DFT results

Task: estimate the r2SCAN+U result for Ni2FeF7 (P-1).
Answer: cell volume per atom 11.4 Å³ per atom

Q: What does r2SCAN+U give for Co2MnSiO6 (P2/c)?
A: The cell volume per atom is 10.6 Å³ per atom.

Q: What does r2SCAN give for Y4MnN5 (I4/m)?
A: The cell volume per atom is 13.8 Å³ per atom.

Task: estimate the r2SCAN+rVV10 result for Ac2Zn3P4 (Pmn21) (no spin).
Answer: cell volume per atom 21.8 Å³ per atom

Q: What does r2SCAN+rVV10 give for LaYHfSe5 (Cmc21)?
A: The cell volume per atom is 26.8 Å³ per atom.

Q: What does r2SCAN give for Ba5Zr2P3 (Pc)?
A: The cell volume per atom is 40.8 Å³ per atom.

Q: What does optB86b-vdW give for Zn2InAlS5 (P3m1)?
A: The cell volume per atom is 20.4 Å³ per atom.

Task: estimate the r2SCAN+rVV10 result for Pt2ScInTe5 (C2/m) (no spin).
Answer: cell volume per atom 26.1 Å³ per atom

Q: What does r2SCAN give for K3CrH7 (Fmm2)?
A: The cell volume per atom is 13.7 Å³ per atom.

Q: What does r2SCAN give for Sr2RhSe3F (P21/c)?
A: The cell volume per atom is 24.3 Å³ per atom.

Q: What does r2SCAN give for Ca2Mg3CdNiS7 (Pc)?
A: The cell volume per atom is 22.8 Å³ per atom.

Task: estimate the r2SCAN result for LiTiO2 (Pmc21).
Answer: cell volume per atom 9.1 Å³ per atom

Q: What does r2SCAN give for Mg3Ta2N4 (Pmn21)?
A: The cell volume per atom is 11.5 Å³ per atom.

Task: estimate the r2SCAN result for Li2MnAlH6 (Fm-3m).
Answer: cell volume per atom 7.4 Å³ per atom

Q: What does r2SCAN give for Ca2TaTe4 (P2/m)?
A: The cell volume per atom is 31.7 Å³ per atom.

Task: estimate the r2SCAN result for InMo3N5 (P-1).
Answer: cell volume per atom 12.3 Å³ per atom

Task: estimate the r2SCAN result for AlV14N15 (R3m).
Answer: cell volume per atom 8.5 Å³ per atom

Q: What does r2SCAN give for InAlO (R-3m)?
A: The cell volume per atom is 16.5 Å³ per atom.

Q: What does r2SCAN+U give for Na2Ti7V2TcO22 (R-3)?
A: The cell volume per atom is 10.7 Å³ per atom.

Q: What does r2SCAN give for Rb4Ba6Ni5Ir5O30 (R-3m)?
A: The cell volume per atom is 13.8 Å³ per atom.

Q: What does r2SCAN give for Sc7Si3 (P63mc)?
A: The cell volume per atom is 21.2 Å³ per atom.

Task: estimate the r2SCAN result for ZrTa5C2 (Pm).
Answer: cell volume per atom 15.5 Å³ per atom

Q: What does r2SCAN+rVV10 give for Bi2IrSe5 (P-3) (no spin)?
A: The cell volume per atom is 27.4 Å³ per atom.

Q: What does r2SCAN give for Ba2CuTe3 (P-4m2)?
A: The cell volume per atom is 37.0 Å³ per atom.

Task: estimate the HSE06 result for FeMoO3 (C2/m).
Answer: cell volume per atom 11.6 Å³ per atom

Q: What does r2SCAN give for Sr5V6O18 (Pc)?
A: The cell volume per atom is 14.3 Å³ per atom.

Q: What does r2SCAN give for Ba2Sr3(BO3)3Cl (C2221)?
A: The cell volume per atom is 15.7 Å³ per atom.

Task: estimate the r2SCAN result for LaMgNiN2 (Pmmn).
Answer: cell volume per atom 16.0 Å³ per atom

Task: estimate the r2SCAN result for ZnTiN2 (P-4m2).
Answer: cell volume per atom 11.9 Å³ per atom

Task: estimate the r2SCAN result for Fe24BP11 (P-62m).
Answer: cell volume per atom 10.8 Å³ per atom

Task: estimate the r2SCAN result for YGa3Ge (R3m) (no spin).
Answer: cell volume per atom 21.8 Å³ per atom

Task: estimate the r2SCAN result for WNi3 (Cm).
Answer: cell volume per atom 11.6 Å³ per atom